Relaxed structures from a DFT study of an adlayer of cod on Al/Cu-terminated θ-CuAl2(101)

They can include metastable forms and reference structures, such as a clean host or a free molecule. Learned potentials proposed many of the starting structures, and made any amorphous part.

A slab (Al64C48Cu32H72), relaxed in rev-vdW-DF2 with the first 40 atoms held:
216
Lattice="14.366 0 0 -5.9777 13.0633 0 0 0 25" pbc="T T F"
Al 4.841 0.175 6
Al 9.481 1.808 6
Al -0.245 3.441 6
Al 4.395 5.074 6
Al 9.035 6.707 6
Al -0.691 8.339 6
Al 3.949 9.972 6
Al 8.589 11.605 6
Cu 0.677 1.055 6.348
Cu 5.317 2.688 6.348
Cu 9.958 4.321 6.348
Cu 0.232 5.954 6.348
Cu 4.872 7.587 6.348
Cu 9.512 9.22 6.348
Cu -0.214 10.852 6.348
Cu 4.426 12.485 6.348
Al 12.49 0.901 6.696
Al 2.764 2.534 6.696
Al 7.404 4.167 6.696
Al -2.322 5.8 6.696
Al 2.318 7.433 6.696
Al 6.958 9.066 6.696
Al -2.768 10.699 6.696
Al 1.872 12.332 6.696
Al 7.045 1.556 7.896
Al 11.685 3.189 7.896
Al 1.959 4.822 7.896
Al 6.599 6.455 7.896
Al -3.127 8.088 7.896
Al 1.513 9.721 7.896
Al 6.153 11.353 7.896
Al -3.573 12.986 7.896
Cu 4.492 1.402 8.244
Cu 9.132 3.035 8.244
Cu -0.594 4.668 8.244
Cu 4.046 6.301 8.244
Cu 8.686 7.934 8.244
Cu -1.04 9.567 8.244
Cu 3.6 11.2 8.244
Cu 8.24 12.833 8.244
Al 10.051 0.653 8.58
Al 0.275 2.276 8.558
Al 4.957 3.92 8.585
Al 9.55 5.554 8.584
Al -0.122 7.185 8.581
Al 4.471 8.807 8.557
Al 9.151 10.451 8.586
Al -0.623 12.085 8.583
Al 2.742 2.489 9.654
Al -2.358 5.785 9.72
Al 6.937 9.017 9.656
Al 1.836 12.317 9.716
Al 12.494 0.901 9.806
Al 7.387 4.122 9.774
Al 2.322 7.433 9.806
Al -2.785 10.655 9.774
Cu -1.492 3.38 10.136
Cu 3.183 5.019 10.133
Cu 2.705 9.911 10.133
Cu 7.377 11.547 10.133
Cu 3.575 0.081 10.194
Cu 8.245 1.721 10.171
Cu 7.771 6.612 10.197
Cu -1.928 8.253 10.171
Al 5.699 1.417 10.482
Al 10.356 3.135 10.472
Al 0.603 4.763 10.466
Al 5.284 6.335 10.528
Al 9.895 7.95 10.485
Al 0.185 9.666 10.47
Al 4.8 11.292 10.469
Al -4.891 12.868 10.527
Al 10.061 0.606 11.417
Al -0.112 7.139 11.418
Al 0.243 2.207 11.492
Al 9.48 5.44 11.548
Al 4.442 8.736 11.49
Al -0.696 11.969 11.544
Al 4.826 3.766 11.564
Al 9.022 10.299 11.568
Cu 2.296 3.581 11.861
Cu 6.494 10.108 11.864
Cu 7.438 0.316 12.148
Cu 12.127 2.054 12.178
Al 7.257 2.781 12.231
Al 11.966 4.484 12.202
Cu 6.997 5.161 12.178
Al 2.287 6.092 12.245
Cu -2.728 6.849 12.158
Cu 1.959 8.588 12.174
Al -2.911 9.32 12.229
Al 1.796 11.018 12.195
Cu -3.175 11.699 12.184
Al 6.489 12.623 12.243
Al 2.743 1.258 12.258
Al 6.946 7.787 12.269
H 9.674 2.347 13.835
H -0.471 8.885 13.808
C 7.668 1.503 14.034
C -2.483 8.065 14.031
C 7.951 0.046 14.106
C 12.505 1.439 14.135
C -2.205 6.608 14.117
C 2.354 7.986 14.13
C 2.716 0.687 14.212
C 7.173 5.718 14.192
H 3.78 6.348 14.24
H -1.13 6.381 14.172
C 2.685 6.495 14.169
C 6.928 7.201 14.221
H 4.285 9.018 14.236
C -2.994 12.272 14.198
H 3.05 12.888 14.166
H 7.974 12.88 14.245
C 6.877 13.015 14.171
H 0.054 2.496 14.267
H 8.227 5.503 14.431
H -1.936 12.076 14.435
H 1.658 0.886 14.468
H 11.494 1.575 14.541
H 6.715 1.725 14.541
C 8.818 2.393 14.535
H 5.876 7.413 14.489
H 1.349 8.138 14.547
H -3.43 8.296 14.545
C -1.324 8.954 14.511
H -1.625 10.014 14.519
H 8.507 3.45 14.564
H 3.461 2.651 14.732
H 5.205 4.91 14.651
H -4.944 11.424 14.662
H 4.69 1.386 14.768
C -0.891 2.393 14.837
H 8.918 7.867 14.761
C 3.345 8.93 14.816
H 7.702 9.145 14.774
H 2.918 9.949 14.83
H 1.16 11.211 14.812
H -1.332 3.406 14.851
H 2.129 4.552 14.925
H 11.358 4.721 14.86
H 6.343 11.06 14.911
C 3.637 1.599 15.031
H 6.527 3.804 14.986
C 6.237 4.866 15.044
C 7.872 8.085 15.046
H -3.596 10.358 15.023
H 0.865 5.764 15.094
C 11.369 5.795 15.127
H 10.314 6.114 15.14
C -3.913 11.412 15.061
C 1.181 12.28 15.102
H 5.062 12.254 15.079
H 0.128 12.609 15.128
C 1.958 5.613 15.191
C 6.155 12.117 15.182
H 9.881 1.023 15.826
H -0.273 7.599 15.83
C 9.319 1.962 15.935
C -0.824 8.547 15.919
H 0.099 1.059 16.213
H 4.329 7.586 16.188
C -0.513 1.97 16.28
H 10.048 2.714 16.283
C 3.733 8.508 16.257
H -0.088 9.298 16.252
H 2.873 12.114 16.443
C 6.196 5.289 16.541
H -1.312 5.663 16.482
C -3.976 11.861 16.549
C 1.799 12.367 16.525
C 3.467 1.504 16.567
C -2.387 5.917 16.552
H 5.628 6.228 16.619
C 7.726 7.958 16.583
H -4.567 12.787 16.604
H 0.13 2.759 16.71
H 3.463 5.676 16.736
C 2.369 5.796 16.675
H 4.394 9.288 16.675
H 7.65 12.195 16.737
C 6.555 12.296 16.67
H 2.398 1.651 16.802
H 6.665 8.124 16.84
C -1.905 8.392 16.943
C 8.246 1.774 16.963
H 4.005 2.354 17.022
H 8.292 8.785 17.046
H 5.628 4.524 17.098
H -4.532 11.093 17.115
H 1.342 11.575 17.142
C 3.972 0.224 17.171
C 7.597 0.629 17.218
C 12.673 1.714 17.162
H 11.519 5.14 17.185
C 7.545 5.492 17.152
C 8.21 6.655 17.155
C -2.569 7.259 17.213
C 2.557 8.277 17.152
H 6.134 11.448 17.238
C -2.64 12.108 17.175
C 12.084 0.519 17.312
H 1.937 4.959 17.252
C 1.947 7.093 17.312
H -2.181 9.282 17.514
H 4.958 0.27 17.635
H 7.969 2.646 17.56
H 8.038 4.622 17.596
H 9.205 6.667 17.603
H -2.133 11.259 17.642
H 12.235 2.581 17.67
H 2.139 9.154 17.659
H 11.188 0.461 17.94
H 1.056 7.055 17.948
H 6.853 0.651 18.019
H -3.325 7.307 18.001

A slab (Al64C48Cu32H72), relaxed in rev-vdW-DF2 with the first 40 atoms held:
216
Lattice="14.366 0 0 -5.9777 13.0633 0 0 0 25" pbc="T T F"
Al 4.841 0.175 6
Al 9.481 1.808 6
Al -0.245 3.441 6
Al 4.395 5.074 6
Al 9.035 6.707 6
Al -0.691 8.339 6
Al 3.949 9.972 6
Al 8.589 11.605 6
Cu 0.677 1.055 6.348
Cu 5.317 2.688 6.348
Cu 9.958 4.321 6.348
Cu 0.232 5.954 6.348
Cu 4.872 7.587 6.348
Cu 9.512 9.22 6.348
Cu -0.214 10.852 6.348
Cu 4.426 12.485 6.348
Al 12.49 0.901 6.696
Al 2.764 2.534 6.696
Al 7.404 4.167 6.696
Al -2.322 5.8 6.696
Al 2.318 7.433 6.696
Al 6.958 9.066 6.696
Al -2.768 10.699 6.696
Al 1.872 12.332 6.696
Al 7.045 1.556 7.896
Al 11.685 3.189 7.896
Al 1.959 4.822 7.896
Al 6.599 6.455 7.896
Al -3.127 8.088 7.896
Al 1.513 9.721 7.896
Al 6.153 11.353 7.896
Al -3.573 12.986 7.896
Cu 4.492 1.402 8.244
Cu 9.132 3.035 8.244
Cu -0.594 4.668 8.244
Cu 4.046 6.301 8.244
Cu 8.686 7.934 8.244
Cu -1.04 9.567 8.244
Cu 3.6 11.2 8.244
Cu 8.24 12.833 8.244
Al 10.05 0.653 8.58
Al 0.276 2.276 8.557
Al 4.955 3.92 8.585
Al 9.548 5.554 8.583
Al -0.122 7.185 8.58
Al 4.469 8.807 8.558
Al 9.149 10.451 8.585
Al -0.624 12.085 8.583
Al 2.742 2.487 9.655
Al -2.36 5.784 9.716
Al 6.935 9.018 9.656
Al 1.835 12.316 9.716
Al 12.493 0.9 9.806
Al 7.386 4.121 9.772
Al 2.321 7.432 9.807
Al -2.786 10.654 9.773
Cu -1.491 3.379 10.134
Cu 3.181 5.017 10.133
Cu 2.703 9.91 10.135
Cu 7.375 11.547 10.133
Cu 3.573 0.08 10.195
Cu 8.244 1.721 10.17
Cu 7.767 6.612 10.196
Cu -1.929 8.252 10.17
Al 5.697 1.415 10.482
Al 10.356 3.133 10.47
Al 0.603 4.761 10.468
Al 5.28 6.336 10.528
Al 9.891 7.949 10.481
Al 0.183 9.665 10.47
Al 4.798 11.291 10.468
Al -4.892 12.866 10.528
Al 10.059 0.606 11.417
Al -0.114 7.137 11.417
Al 0.243 2.205 11.491
Al 9.476 5.437 11.543
Al 4.438 8.736 11.493
Al -0.698 11.968 11.544
Al 4.824 3.764 11.563
Al 9.017 10.296 11.568
Cu 2.296 3.578 11.864
Cu 6.491 10.108 11.865
Cu 7.436 0.314 12.147
Cu -2.735 6.846 12.147
Cu 12.126 2.055 12.176
Al 7.255 2.779 12.229
Al 11.967 4.484 12.196
Cu 6.995 5.16 12.176
Al 2.287 6.091 12.246
Cu 1.954 8.587 12.177
Al -2.918 9.313 12.227
Al 1.793 11.016 12.196
Cu -3.178 11.694 12.18
Al 6.484 12.623 12.243
Al 2.743 1.255 12.264
Al 6.939 7.786 12.269
H 9.674 2.341 13.828
H -0.497 8.859 13.832
C 7.666 1.503 14.032
C -2.512 8.04 14.027
C 7.944 0.045 14.106
C 12.509 1.448 14.133
C -2.235 6.582 14.108
C 2.327 7.981 14.136
C 2.713 0.674 14.216
C 7.155 5.712 14.193
H -1.161 6.356 14.176
C 2.665 6.491 14.175
C 6.901 7.193 14.219
C -3.004 12.257 14.195
H 3.042 12.883 14.168
H 7.969 12.883 14.244
C 6.873 13.023 14.169
H 0.065 2.494 14.257
H 3.76 6.348 14.258
H 4.255 9.016 14.264
H 8.207 5.502 14.442
H -1.949 12.054 14.436
H 1.656 0.876 14.474
H 11.5 1.591 14.544
H 6.714 1.728 14.538
C 8.819 2.39 14.53
H 5.844 7.399 14.473
H 1.319 8.126 14.545
H -3.465 8.269 14.53
C -1.358 8.925 14.525
H -1.657 9.986 14.533
H 8.511 3.448 14.558
H 5.189 4.88 14.621
H -4.964 11.427 14.65
H 4.69 1.364 14.776
C -0.878 2.397 14.83
H 3.462 2.63 14.759
H -1.313 3.413 14.845
H 11.316 4.689 14.827
H 8.879 7.865 14.795
C 3.308 8.926 14.834
H 7.661 9.141 14.779
H 2.879 9.944 14.844
H 1.146 11.215 14.818
H 2.109 4.543 14.919
H 6.331 11.072 14.914
C 3.638 1.575 15.044
H 6.52 3.794 14.984
C 6.214 4.852 15.032
H -3.628 10.341 14.999
C -3.933 11.398 15.048
H 0.838 5.75 15.077
C 11.328 5.761 15.104
H 10.273 6.085 15.11
C 7.828 8.082 15.058
C 1.169 12.285 15.103
H 5.055 12.272 15.081
H 0.117 12.616 15.124
C 1.93 5.603 15.186
C 6.148 12.13 15.184
H 9.876 1.017 15.823
H -0.319 7.567 15.848
C 9.32 1.96 15.931
C -0.877 8.512 15.937
H 0.107 1.056 16.203
H 4.282 7.585 16.215
C -0.497 1.973 16.272
H 10.054 2.708 16.276
C 3.68 8.504 16.279
H -0.148 9.263 16.285
H 2.857 12.119 16.449
C 6.139 5.281 16.525
H -1.365 5.618 16.471
C -2.441 5.871 16.534
C -3.989 11.831 16.542
C 1.784 12.377 16.527
C 3.473 1.461 16.579
H 5.564 6.218 16.585
C 7.652 7.961 16.592
H -4.573 12.761 16.61
H 0.154 2.756 16.698
H 3.418 5.667 16.747
C 2.324 5.783 16.675
H 4.332 9.286 16.707
H 7.644 12.199 16.737
C 6.549 12.31 16.671
H 2.407 1.612 16.821
H 6.586 8.124 16.827
C -1.97 8.345 16.946
C 8.244 1.782 16.957
H 4.019 2.303 17.042
H 5.564 4.516 17.074
H 8.205 8.793 17.062
H -4.549 11.06 17.101
H 1.322 11.59 17.147
C 3.973 0.172 17.168
C 7.586 0.643 17.214
C 12.689 1.727 17.158
H 1.889 4.943 17.244
H 11.46 5.088 17.156
C 7.472 5.496 17.167
C 8.13 6.663 17.181
C -2.632 7.207 17.203
C 2.496 8.264 17.161
H 6.122 11.466 17.241
C -2.649 12.06 17.164
C 12.09 0.537 17.311
C 1.892 7.076 17.312
H 7.972 2.66 17.549
H -2.257 9.229 17.521
H 4.962 0.206 17.627
H 7.959 4.632 17.628
H -2.144 11.203 17.619
H 12.26 2.599 17.667
H 9.112 6.683 17.655
H 2.069 9.137 17.668
H 11.196 0.487 17.942
H 0.995 7.031 17.941
H 6.839 0.674 18.011
H 10.969 7.247 17.982

A slab (Al64C48Cu32H72), relaxed in rev-vdW-DF2 with the first 40 atoms held:
216
Lattice="14.366 0 0 -5.9777 13.0633 0 0 0 25" pbc="T T F"
Al 4.841 0.175 6
Al 9.481 1.808 6
Al -0.245 3.441 6
Al 4.395 5.074 6
Al 9.035 6.707 6
Al -0.691 8.339 6
Al 3.949 9.972 6
Al 8.589 11.605 6
Cu 0.677 1.055 6.348
Cu 5.317 2.688 6.348
Cu 9.958 4.321 6.348
Cu 0.232 5.954 6.348
Cu 4.872 7.587 6.348
Cu 9.512 9.22 6.348
Cu -0.214 10.852 6.348
Cu 4.426 12.485 6.348
Al 12.49 0.901 6.696
Al 2.764 2.534 6.696
Al 7.404 4.167 6.696
Al -2.322 5.8 6.696
Al 2.318 7.433 6.696
Al 6.958 9.066 6.696
Al -2.768 10.699 6.696
Al 1.872 12.332 6.696
Al 7.045 1.556 7.896
Al 11.685 3.189 7.896
Al 1.959 4.822 7.896
Al 6.599 6.455 7.896
Al -3.127 8.088 7.896
Al 1.513 9.721 7.896
Al 6.153 11.353 7.896
Al -3.573 12.986 7.896
Cu 4.492 1.402 8.244
Cu 9.132 3.035 8.244
Cu -0.594 4.668 8.244
Cu 4.046 6.301 8.244
Cu 8.686 7.934 8.244
Cu -1.04 9.567 8.244
Cu 3.6 11.2 8.244
Cu 8.24 12.833 8.244
Al 10.051 0.653 8.579
Al 0.277 2.276 8.556
Al 4.957 3.92 8.585
Al 9.549 5.553 8.583
Al -0.122 7.185 8.58
Al 4.47 8.807 8.557
Al 9.151 10.451 8.585
Al -0.622 12.085 8.583
Al 2.743 2.487 9.655
Al -2.358 5.785 9.717
Al 6.937 9.018 9.655
Al 1.836 12.316 9.717
Al 12.495 0.9 9.805
Al 7.387 4.121 9.773
Al 2.322 7.432 9.806
Al -2.785 10.653 9.774
Cu -1.489 3.379 10.134
Cu 3.183 5.016 10.132
Cu 2.705 9.911 10.134
Cu 7.377 11.547 10.133
Cu 3.576 0.08 10.195
Cu 8.245 1.72 10.17
Cu 7.769 6.611 10.195
Cu -1.927 8.252 10.171
Al 5.7 1.416 10.483
Al 10.357 3.134 10.47
Al 0.605 4.761 10.467
Al 5.282 6.335 10.528
Al 9.893 7.948 10.483
Al 0.185 9.665 10.47
Al 4.799 11.292 10.467
Al -4.889 12.865 10.528
Al 10.063 0.606 11.416
Al -0.111 7.137 11.417
Al 0.247 2.204 11.488
Al 9.478 5.437 11.545
Al 4.44 8.736 11.49
Al -0.694 11.969 11.546
Al 4.827 3.765 11.565
Al 9.021 10.297 11.567
Cu 2.298 3.578 11.863
Cu 6.492 10.109 11.864
Cu 7.442 0.315 12.15
Cu 12.131 2.055 12.173
Al 7.259 2.782 12.229
Al 11.967 4.484 12.196
Cu 6.998 5.162 12.179
Al 2.292 6.091 12.243
Cu -2.732 6.846 12.151
Cu 1.958 8.586 12.175
Al -2.915 9.313 12.23
Al 1.794 11.015 12.197
Cu -3.174 11.694 12.179
Al 6.488 12.623 12.243
Al 2.749 1.256 12.262
Al 6.942 7.787 12.263
H 9.695 2.341 13.814
H -0.486 8.869 13.821
C 7.685 1.515 14.03
C -2.497 8.043 14.033
C 7.963 0.058 14.107
C 12.525 1.452 14.129
C -2.218 6.586 14.11
C 2.348 7.978 14.13
C 2.732 0.676 14.214
H 0.083 2.497 14.243
C 7.179 5.723 14.193
H 3.783 6.345 14.241
H -1.143 6.361 14.168
C 2.687 6.488 14.168
C 6.92 7.203 14.215
H 4.274 9.017 14.247
C -2.991 12.258 14.192
H 3.061 12.895 14.164
H 7.985 12.885 14.235
C 6.889 13.026 14.167
H 8.234 5.519 14.432
H -1.935 12.052 14.43
H 1.678 0.883 14.48
H 11.519 1.595 14.544
H 6.737 1.743 14.543
C 8.842 2.402 14.517
H 8.54 3.461 14.534
H 5.864 7.406 14.477
H 1.341 8.123 14.545
H -3.446 8.271 14.542
C -1.34 8.929 14.523
H -1.643 9.989 14.539
H 5.22 4.89 14.649
H 3.498 2.628 14.749
H -4.951 11.433 14.655
H 4.717 1.355 14.757
C -0.859 2.402 14.819
H -1.293 3.418 14.832
H 11.338 4.692 14.833
H 8.9 7.887 14.769
C 3.332 8.924 14.822
H 7.677 9.157 14.755
H 2.901 9.943 14.834
H 1.178 11.228 14.834
H 2.141 4.54 14.919
H 6.351 11.077 14.92
C 3.669 1.572 15.033
H 6.558 3.807 15
C 6.251 4.864 15.048
C 7.85 8.101 15.04
H -3.617 10.345 15.002
H 0.868 5.743 15.085
C 11.355 5.763 15.112
H 10.301 6.089 15.132
C -3.919 11.403 15.051
C 1.193 12.3 15.111
H 5.075 12.277 15.088
H 0.139 12.624 15.13
C 1.961 5.599 15.186
C 6.168 12.136 15.187
H 9.899 1.039 15.822
H -0.286 7.566 15.828
C 9.344 1.984 15.921
C -0.842 8.51 15.927
H 0.132 1.067 16.195
H 4.315 7.585 16.197
C -0.474 1.984 16.262
H 10.078 2.734 16.26
C 3.713 8.504 16.265
H -0.109 9.261 16.269
C 6.194 5.299 16.541
H -1.323 5.612 16.459
C -2.397 5.866 16.536
C -3.969 11.839 16.543
H 2.882 12.153 16.458
C 1.808 12.407 16.534
C 3.514 1.461 16.57
H 5.613 6.231 16.606
C 7.688 7.989 16.576
H -4.546 12.774 16.61
H 0.178 2.77 16.683
H 3.46 5.67 16.737
C 2.365 5.782 16.671
H 4.368 9.287 16.688
H 7.671 12.215 16.734
C 6.576 12.322 16.671
H 2.45 1.621 16.819
H 6.623 8.145 16.82
C 8.266 1.816 16.946
H 4.07 2.298 17.028
C -1.92 8.339 16.952
H 8.239 8.828 17.037
H 5.632 4.531 17.1
H -4.532 11.074 17.105
C 4.005 0.168 17.159
C 7.606 0.678 17.209
C 12.715 1.741 17.152
H 1.937 4.942 17.245
H 11.51 5.082 17.16
C 7.535 5.526 17.163
C 8.183 6.698 17.165
C -2.577 7.2 17.214
C 2.534 8.264 17.152
H 6.153 11.48 17.247
H 1.35 11.624 17.161
C -2.625 12.061 17.16
C 12.117 0.551 17.309
C 1.932 7.076 17.309
H 7.99 2.699 17.528
H -2.197 9.22 17.537
H 4.996 0.194 17.615
H 8.035 4.667 17.621
H 9.172 6.729 17.625
H -2.127 11.201 17.616
H 12.287 2.613 17.659
H 2.108 9.138 17.659
H 11.224 0.503 17.942
H 1.038 7.031 17.94
H 6.852 0.718 18
H 11.039 7.234 18.009

A slab (Al64C56Cu32H84), relaxed in rev-vdW-DF2 with the first 40 atoms held:
236
Lattice="14.366 0 0 -5.9777 13.0633 0 0 0 25" pbc="T T F"
Al 4.841 0.175 6
Al 9.481 1.808 6
Al -0.245 3.441 6
Al 4.395 5.074 6
Al 9.035 6.707 6
Al -0.691 8.339 6
Al 3.949 9.972 6
Al 8.589 11.605 6
Cu 0.677 1.055 6.348
Cu 5.317 2.688 6.348
Cu 9.958 4.321 6.348
Cu 0.232 5.954 6.348
Cu 4.872 7.587 6.348
Cu 9.512 9.22 6.348
Cu -0.214 10.852 6.348
Cu 4.426 12.485 6.348
Al 12.49 0.901 6.696
Al 2.764 2.534 6.696
Al 7.404 4.167 6.696
Al -2.322 5.8 6.696
Al 2.318 7.433 6.696
Al 6.958 9.066 6.696
Al -2.768 10.699 6.696
Al 1.872 12.332 6.696
Al 7.045 1.556 7.896
Al 11.685 3.189 7.896
Al 1.959 4.822 7.896
Al 6.599 6.455 7.896
Al -3.127 8.088 7.896
Al 1.513 9.721 7.896
Al 6.153 11.353 7.896
Al -3.573 12.986 7.896
Cu 4.492 1.402 8.244
Cu 9.132 3.035 8.244
Cu -0.594 4.668 8.244
Cu 4.046 6.301 8.244
Cu 8.686 7.934 8.244
Cu -1.04 9.567 8.244
Cu 3.6 11.2 8.244
Cu 8.24 12.833 8.244
Al 4.927 3.883 8.55
Al 10.048 0.645 8.595
Al 0.3 2.275 8.574
Al 9.523 5.558 8.56
Al -0.215 7.181 8.551
Al 4.442 8.823 8.565
Al 9.129 10.467 8.594
Al -0.543 12.085 8.595
Al 6.923 9.07 9.646
Al -2.76 10.67 9.626
Al 12.503 0.859 9.675
Al 7.356 4.16 9.718
Al -2.399 5.759 9.703
Al 2.233 7.421 9.664
Al 2.699 2.414 9.791
Al 1.881 12.34 9.769
Cu 3.207 4.942 10.074
Cu 2.632 9.907 10.142
Cu 3.709 0.058 10.214
Cu 8.305 1.74 10.15
Cu -1.404 3.376 10.167
Cu 7.786 6.726 10.221
Cu -1.983 8.294 10.196
Cu 7.405 11.559 10.229
Al 0.731 4.797 10.349
Al 5.274 6.425 10.446
Al 5.896 1.331 10.527
Al 10.456 3.172 10.469
Al 4.738 11.351 10.488
Al 0.066 9.803 10.631
Al -4.914 13.001 10.585
Al 9.785 8.316 10.684
Al 5.023 3.807 11.432
Al 9.544 5.515 11.435
Al -0.138 7.129 11.444
Al 4.347 8.713 11.488
Al 10.059 0.625 11.598
Al 0.334 2.257 11.691
Cu 6.372 10.095 11.848
Cu -3.253 11.597 11.826
Cu 12.132 1.931 11.903
Cu 2.394 3.665 12.015
Cu -2.782 6.789 11.993
Cu 6.934 5.272 12.063
Al 2.706 6.209 12.125
Cu 1.883 8.456 12.063
Al -0.67 12.044 12.077
Al 3.784 1.551 12.235
Al 8.214 3.171 12.163
Al -1.319 4.764 12.204
Al 1.993 11.093 12.217
Cu 7.7 0.444 12.268
Al 8.873 10.657 12.298
Al 6.921 7.836 12.354
Al -2.569 9.36 12.449
Al 6.531 12.639 12.392
C 0.749 3.171 13.625
H 4.397 4.856 13.822
H 2.9 -0.001 13.897
H 1.678 3.72 13.926
C -0.432 4.097 13.903
H 9.136 5.998 13.891
H 5.108 7.265 13.937
C 3.839 0.596 14.006
H 9.719 0.897 13.993
C 8.343 2.529 14.047
C 11.123 6.912 13.979
C -1.012 12.642 14.018
C 8.625 1.048 14.1
H -0.197 1.315 14.127
C 6.424 5.596 14.075
C 6.182 7.077 14.144
C 1.699 8.913 14.077
C 2.179 10.329 14.099
H 1.547 1.253 14.211
H 9.502 4.346 14.214
H 9.156 7.706 14.242
H 0.607 8.87 14.166
H 4.275 9.817 14.201
C 8.43 11.503 14.18
C 6.931 11.781 14.245
H -5.388 12.458 14.195
H 5.898 0.092 14.293
C -2.686 8.277 14.278
H 6.382 10.818 14.278
H 3.955 11.529 14.338
C 0.691 1.89 14.448
H 11.137 2.363 14.424
H 7.311 2.698 14.408
H -1.225 3.479 14.362
H -2.637 6.104 14.411
H -1.923 10.745 14.375
H 5.537 3.663 14.456
C 5.257 4.728 14.514
H 0.873 5.686 14.519
C 9.694 6.766 14.451
H 7.346 5.302 14.594
H -3.519 8.9 14.639
H 1.466 10.989 14.621
H -0.823 6.062 14.686
H 2.283 6.9 14.678
C 3.574 10.545 14.652
C 9.297 3.465 14.835
C -0.095 5.26 14.836
H 8.922 9.508 14.89
C -1.274 11.448 14.932
H 3.369 2.493 14.977
H -0.682 7.802 14.973
C 2.386 7.942 15.028
H 3.469 8.127 15.02
H -4.169 10.711 15.043
H 6.356 8.973 15.132
H -0.331 10.911 15.127
H 5.267 12.865 15.088
C 9.113 10.555 15.182
H 12.759 0.645 15.263
C 3.7 1.482 15.269
C 10.673 2.947 15.253
C -1.595 8.283 15.345
C 6.333 12.706 15.326
H 7.149 0.085 15.414
C 8.204 0.39 15.423
H 11.334 3.827 15.357
C 6.612 7.921 15.356
H 7.701 7.907 15.468
H 5.828 1.842 15.602
H -1.302 9.299 15.606
H 2.798 12.536 15.57
H 8.787 3.843 15.736
H 2.89 1.085 15.892
C 4.708 5.057 15.924
H 4.195 6.029 15.862
C 0.548 2.051 15.983
C 9.619 6.399 15.961
H 10.342 5.585 16.137
H -2.944 12.207 16.078
C 4.909 1.67 16.192
H -0.496 2.35 16.187
H 3.928 4.321 16.171
H 8.626 5.975 16.168
C 3.648 10.44 16.221
C -0.059 4.943 16.349
C -1.992 11.692 16.278
H 0.657 1.043 16.397
H -2.11 6.476 16.437
C 10.751 2.19 16.542
H 0.898 7.409 16.489
C 1.832 7.983 16.474
H 4.226 9.545 16.493
H 7.821 2.197 16.585
H -0.939 4.316 16.588
C -2.017 7.552 16.648
H 4.221 11.294 16.591
C 8.374 1.251 16.704
H 4.754 2.616 16.732
C 1.458 2.994 16.703
C 6.004 7.592 16.747
H 4.907 7.669 16.683
C 8.812 10.585 16.703
H -2.28 10.712 16.692
H 6.27 11.137 16.828
C 6.403 12.23 16.807
C 1.188 4.293 16.856
H -0.199 5.873 16.908
C 9.869 7.51 16.937
H 7.85 10.069 16.858
H 11.73 2.221 17.035
C 5.77 5.114 16.974
C 2.336 10.412 16.954
H 2.528 7.42 17.131
C 1.554 9.335 17.071
C 9.782 1.505 17.163
H 2.365 2.593 17.16
H 9.577 9.955 17.165
C 5.181 0.642 17.251
C 6.374 6.257 17.326
C -3.299 8.015 17.256
C -1.187 12.427 17.307
H 5.547 12.668 17.338
H 6.101 4.173 17.429
H 1.891 4.926 17.406
H -1.201 7.67 17.38
H 8.984 7.921 17.432
H 6.325 8.392 17.437
H 2.003 11.343 17.425
C 8.781 11.887 17.426
H 7.854 0.708 17.507
C 7.659 12.609 17.518
H 0.63 9.426 17.654
H -4.67 12.229 17.922
H -3.241 8.818 17.999
H 13.631 0.48 18.088
H 5.773 1.017 18.092
H 10.047 1.048 18.123
H 7.171 6.232 18.076
H -0.874 11.846 18.182
